rev-vdW-DF2 gives adsorbed CH<sub>2</sub> on Ru(0001) a Bader net charge Q<sub>ads</sub> of -0.45 e, a work function change upon adsorption at one adsorbate per 1.02 nm² of -0.24 eV and an ω<sub>max</sub> of the adsorbate (harmonic) of 2951 cm-1.